HfNiSi₂ (space group Pmn2₁), under uniaxial strain of -0.75% in the [100] direction
functional: PBE
longest distance from Ni to its first shell of neighbours: 2.624 Å
mean transverse strain: 0.287 %

Fe₄Ni (space group Fmmm)
functional: LDA
longest distance from Ni to its first shell of neighbours: 2.377 Å

YHfCoNi (space group Pmc2₁), under uniaxial strain of +1.6% in the [100] direction
functional: PBE
longest distance from Ni to its first shell of neighbours: 2.818 Å
mean transverse strain: -0.749 %

Fe₄CoPtNi₄ (space group Pm), (001) plane strained biaxially by +1.5%
functional: PBE
longest distance from Ni to its first shell of neighbours: 2.636 Å
strain normal to the (001) plane: -0.923 %